Calculated properties

According to HSE06 + SOC, electrons in ZnHfN2 (P3m1) has a S (900 K, doping 1e+18 cm⁻³) of -818 μV K⁻¹, a S (900 K, doping 1e+19 cm⁻³) of -619 μV K⁻¹, a S (900 K, doping 1e+20 cm⁻³) of -421 μV K⁻¹ and a S (900 K, doping 1e+21 cm⁻³) of -224 μV K⁻¹. According to r2SCAN+rVV10 and r2SCAN, defect chalcopyrite zinc gallium telluride has an elastic constant C16 of 0.2 GPa. At the r2SCAN + SOC level, holes in ordered CdTe0.75Se0.25 (R3m, #160) (remark: The undoped crystal's own electrons and holes change the coefficient by 10 μV/K or more up to 10¹⁹ per cm³ at 900 K, and the second set's often at heavier doping and lower temperature too. Those values hang on the gap, and on giving electrons and holes the same relaxation time. r2SCAN usually makes a gap too narrow. HSE06 gives these bands a gap of 0.91 eV) shows a S (300 K, doping 1e+18 cm⁻³) of 385 μV K⁻¹, a S (300 K, doping 1e+19 cm⁻³) of 198 μV K⁻¹, a S (300 K, doping 1e+20 cm⁻³) of 66 μV K⁻¹ and a S (300 K, doping 1e+21 cm⁻³) of 33 μV K⁻¹. At the r²SCAN level, AgZn3GaS5 (P1) shows a powder SHG coefficient of 6.89 pm/V, a maximum SHG coefficient d for parallel pump and harmonic polarizations of 14.5 pm/V and a Miller's delta of 0.067 pm/V.